211 MAX phase Nb2AlC, lead-on-niobium substitution, substituted fraction x = 1/16 by GGA-PBEsol -> D(E) averaged from about 0.4 eV below to about 0.4 eV above E_F 0.392 states/eV per atom
GaAl3P2As2 (P3m1), (11-20)-oriented surface, 7.9-Å-thick slab by r2SCAN+rVV10 -> surface energy σ 0.93 J/m^2
Sc3Pd2Zn3 (P-62m), (10-10)-oriented surface, 11.9-Å-thick slab by GGA-PBEsol -> D(E) averaged from about 0.2 eV below to about 0.2 eV above E_F 0.835 states/eV per atom
MgPd2Au5 (Pbam) by optB88-vdW -> D(E) averaged from about 0.4 eV below to about 0.4 eV above E_F 0.282 states/eV per atom